Simulation summary

We ran optB88-vdW//r2SCAN+rVV10 on the reaction O-[C5H13O2Si]* + Hf(NMe2)4 → O-Hf(NMe2)3* + [C5H13O2Si]NMe2 (Hf(NMe2)4 = tetrakis(dimethylamido)hafnium) at a full inhibitor layer of trimethoxy(propyl)silane (bound by Si(nPr)(OMe)3 + H* → SiC5H13O2* + CH4O; 1.6 per nm²) on amorphous Ta₂O₅ film surface with an areal OH density of 4.7/nm² (1.27 nm² supercell) (remark: not checked against measurements; one patch of a glass that a learned potential made; other bonds change too; the slab has a lower form) and found that its ΔEr for forming the adsorbed products from the non-interacting reactants is -0.83 eV. When the splitting of surface-bound COOH into surface-bound CO₂ and one hydrogen adatom on the (001) face of beta-Mo₂N terminated by molybdenum and nitrogen is calculated with rev-vdW-DF2 (remark: not checked against measurements), the ΔEr (each adsorbed species calculated separately) is -0.79 eV. We ran r2SCAN+rVV10//rev-vdW-DF2 on the surface reaction AlF₂_ads → AlF_ads + F_ads on single-crystal Ru(0001) (remark: this method puts whole depositions too far uphill) and found that its ΔEr (each adsorbed species calculated separately) is 0.77 eV. We ran rev-vdW-DF2 on the reaction H₂O* + Cl* → HCl* + OH* on Si-terminated TaSi₂(101̄2) (remark: not checked against measurements) and found that its ΔEr (each adsorbed species calculated separately) is 0.42 eV. We ran RPBE//rev-vdW-DF2 on the surface reaction AlH(CH₃)₂Cl* + Ti(CH₃)Cl₂* → Ti(CH₃)₂Cl₂* + AlH(CH₃)Cl* on the Al-terminated γ-TiAl(110) surface (remark: this method puts whole depositions too far uphill; a bond is so stretched that an adsorbate may be little more than its pieces; may include the slab's own magnetism) and found that its ΔEr (each adsorbed species calculated separately) is -0.39 eV. When the reaction [C4H9O3P]H* + Ru(EtCp)(dmpd) → [C4H9O3P]Ru(EtCp)* + Hdmpd (Ru(EtCp)(dmpd) = (2,4-dimethylpentadienyl)(ethylcyclopentadienyl)ruthenium) at a full inhibitor layer of butylphosphonic acid (bound by BuPO3H2 + OH* → PC4H10O3* + H2O; 0.7 per nm²) on methylated amorphous SiO2 (a model of SiOCH), with 2.8 Si-CH3 and 1.4 OH per nm² (1.45 nm² cell) is calculated with rev-vdW-DF2//r2SCAN+rVV10 (remark: not checked against measurements; one patch of a glass that a learned potential made; the slab may have a lower form), the ΔEr for forming the adsorbed products from the non-interacting reactants is -0.16 eV and the net reaction energy with reactants and products at infinite separation is 0.77 eV. When the reaction Si-H* + AcOH → Si-OAc* + H2 (AcOH = acetic acid) on Si(100)-(2×1) with H-Si-Si-H surface dimers (one H per dimer atom) (1.18 nm² supercell) is calculated with rev-vdW-DF2//r2SCAN+rVV10 (remark: not checked against measurements), the ΔEr for forming the adsorbed products from the non-interacting reactants is -0.77 eV, the net reaction energy with reactants and products at infinite separation is -0.71 eV and the desorption energy of the gaseous by-product is 0.06 eV. We ran HSE06-D3(BJ)//r2SCAN+rVV10 on the ligand transfer F* + BCl3 → Cl* + BFCl2, which hands Cl to a top Al atom (originally bonded to 3 O and 3 F) on F-terminated α-Al₂O₃(0001) (15.3 F/nm²) (1.37 nm² surface cell) (remark: not checked against measurements; a surface atom is also pulled from its site; the product has a lower form) and found that its reaction energy ΔE = E(separated products) − E(separated reactants) is 2.16 eV and its product desorption energy is 0.44 eV. We ran optB88-vdW//r2SCAN+rVV10 on the reaction C3H9OSi* + H* → C3H10OSi at a full inhibitor layer of (dimethylamino)trimethylsilane (bound by SiMe3(NMe2) + H* → SiC3H9* + C2H7N; 3.4 per nm²) on amorphous InGaZnO4 with 6.9 OH per nm² (1.16 nm² cell) (remark: r2SCAN+rVV10 missed its lab check on layers' densities and losses; one patch of a glass that a learned potential made; the slab has a lower form) and found that its heat of reaction at the DFT energy level (ΔE), to adsorbed products is 1.14 eV, its reaction energy with products at infinite separation is 2.71 eV and its desorption energy of the gaseous by-product is 1.58 eV. When the reaction cyclo[CCHCHCHCH]* → cyclo[CCCHCHCH]* + H* on Al/Sc-terminated Al3Sc(111) precovered with 13.8 Al per nm² (surface cell area 1.16 nm²) is calculated with r2SCAN+rVV10//rev-vdW-DF2 (remark: not checked against measurements; the surface itself rearranges; an adsorbed state may be short-lived), the ΔEr (each adsorbed species calculated separately) is 0.20 eV. When the dissociation of adsorbed SiH₃SiH₂ into adsorbed SiH₃ and SiH₂ on the Si-terminated C54 TiSi₂(111) surface is calculated with optB88-vdW//rev-vdW-DF2 (remark: not checked against measurements), the ΔEr (each adsorbed species calculated separately) is -0.11 eV. When the fragmentation of adsorbed Ru(CH₃)F₄ into RuF₄ and CH₃ adspecies on Al-terminated RuAl(100) is calculated with r2SCAN+rVV10//rev-vdW-DF2 (remark: this method puts whole depositions too far uphill), the ΔEr (each adsorbed species calculated separately) is -0.22 eV. When the reaction tmm* → CH2C(CH)CH2* + H* on Mo(111) (tmm: trimethylenemethane) is calculated with r2SCAN+rVV10//rev-vdW-DF2 (remark: not checked against measurements), the ΔEr (each adsorbed species calculated separately) is -0.05 eV. We ran optB88-vdW//rev-vdW-DF2 on the decomposition step of surface-bound cyclic C(CHC)CHCHCHCH to cyclic C(CHC)CCHCHCH plus adsorbed H on Ir(111) (remark: not checked against measurements) and found that its ΔEr (each adsorbed species calculated separately) is 0.61 eV. We ran rev-vdW-DF2 on the reaction CH3CH2C(O)CCHCHC* → CH3CH2CO* + CCHCHC* on Co(0001) (remark: not checked against measurements) and found that its ΔEr (each adsorbed species calculated separately) is 0.24 eV. We ran RPBE//r2SCAN+rVV10 on the reaction Ge (adatom) + Ga (top layer) → Ge (top layer) + Ga (adatom) (an adatom's exchange into the top layer) on clean GaN(11-20) (1.14 nm² cell) (remark: not checked against measurements) and found that its energy of reaction is -0.52 eV.